Computed values

Task: estimate the result of a mean-field microkinetic model on rev-vdW-DF2 (worse than guessing on published processes) for thermal ALD of NbSi₂ on Si-terminated NbSi₂(10-12) using NbF₅, SiHCl₃ and H₂ in sequence (doses: 10 Pa for 2 s then 100 Pa for 10 s then 100 Pa for 10 s, with 5 s purges) (remark: this model missed its lab check; some by-products' volatility is assumed; saturation is unsure, as dense layers rebuild the surface; no growth of NbSi2, with solid Nb3Cl8 favoured; that may be false, as this functional puts deposition too far uphill).
Answer: net Nb atom uptake per ALD cycle at 100 °C 0.00 atoms/nm² and net Si atom uptake per ALD cycle at 100 °C 0.00 atoms/nm²